{"compound": "beta-Si3N4", "system": "Au_Si, charge +1, spin 1, about C1 symmetry, nucleus: N with 3 Si at 1.76 to 1.77 Å, 2.5 Å from the atom with the most spin", "method": "HSE06", "¹⁴N HFC principal value Aii (lowest in magnitude) [MHz]": 1.43, "nitrogen-14 hyperfine interaction tensor eigenvalue with the middle absolute value [MHz]": 1.58, "largest-magnitude principal component of the nitrogen-14 hyperfine interaction [MHz]": 20.4, "core-polarization correction to the ¹⁴N Fermi-contact hyperfine coupling [MHz]": -6.26}